Calculated properties

| Compound | Symmetry | Case | Functional | Remark | Result |
|---|---|---|---|---|---|
| ordered W0.5Mo0.5STe | P-6m2 | neutral antisite W on the Te sublattice, 24-site supercell | GGA-PBE | doubtful | net spin magnetic moment per cell 0.225 μ_B; largest atomic spin magnetic moment 0.052 μ_B |
| TiHf2CN2 | P-3m1 | - | GGA-PBE | - | lattice parameter a 3.186 Å; c lattice constant 7.722 Å |